DFT results

When the AuInSe<sub>2</sub>(11-20) surface (R3m, no. 160) (d<sub>slab</sub> = 4.3 Å) is calculated with DFT (PBE), the EA is 3.60 eV.

We ran r2SCAN meta-GGA on the ordered Ga<sub>0.5</sub>Al<sub>1.5</sub>S<sub>3</sub>(010) surface (Cm, no. 8) (d<sub>slab</sub> = 5.4 Å) and found that its EA is 3.99 eV.

We ran DFT (PBE) on the ordered Mg<sub>0.5</sub>Zn<sub>0.5</sub>O(11-20) surface (P3m1, no. 156) (d<sub>slab</sub> = 8.2 Å) and found that its EA is 3.63 eV.

When the ordered Sn<sub>0.5</sub>Si<sub>0.5</sub>C(11-20) surface (P3m1, no. 156) (d<sub>slab</sub> = 6.7 Å) is calculated with DFT (PBE), the EA is 4.42 eV.

When the TiSnSe<sub>4</sub>(110) surface (Imma, no. 74) (d<sub>slab</sub> = 10.4 Å) is calculated with DFT (PBEsol), the EA is 5.26 eV.

When the Sc<sub>2</sub>In<sub>3</sub>AlN<sub>6</sub>(010) surface (C2/m, no. 12) (d<sub>slab</sub> = 9.6 Å) is calculated with r2SCAN meta-GGA, the EA is 3.41 eV.

We ran PBE0@PBE on a 2D sheet of ordered W<sub>0.5</sub>Mo<sub>0.5</sub>S<sub>2</sub> (Pmma, no. 51) (4-layer slab) and found that its EA is 3.61 eV.

We ran DFT (PBEsol) on the Ge<sub>5</sub>C(11-20) surface (P3m1, no. 156) (d<sub>slab</sub> = 3.8 Å) and found that its EA is 4.32 eV.

When a 2D sheet of ordered InTe<sub>0.5</sub>Se<sub>0.5</sub> (R3m, no. 160) (2-layer slab) is calculated with DFT-LDA (remark: doubtful), the EA is 5.14 eV.

Experimentally, the (110) surface of GaAs (F-43m) has an electron affinity of 4.07 eV (single crystal, (110) face, photoelectric threshold minus gap). When the zincblende GaAs(110) surface (d<sub>slab</sub> = 10.2 Å) is calculated with DFT (PBE), the EA is 4.08 eV.

When a (001)-oriented film of ZnSnO<sub>3</sub> (thickness: approx. 12 Å) is calculated with DFT (PBEsol), the EA is 6.13 eV.

When the ordered Sc<sub>0.5</sub>Ga<sub>0.5</sub>N(11-20) surface (R-3m, no. 166) (d<sub>slab</sub> = 9.3 Å) is calculated with DFT-LDA, the EA is 3.22 eV.

We ran DFT (PBE) on the (110) surface of CsTlClI (P4mm) (3.5 Å film) and found that its EA is 2.06 eV.

We ran HSEsol on a 2D sheet of Sb<sub>2</sub>SeTe<sub>2</sub> (R-3m, no. 166) (2-layer slab) and found that its EA is 4.78 eV.

We ran PBE+D3 on a 2D sheet of ordered In<sub>0.5</sub>Ga<sub>0.5</sub>S (P-3m1, no. 164) (1-layer) (remark: doubtful) and found that its EA is 4.57 eV.

We ran r2SCAN meta-GGA on the (010) face of hessite (Ag<sub>2</sub>Te) (d<sub>slab</sub> = 8.8 Å) and found that its EA is 4.75 eV.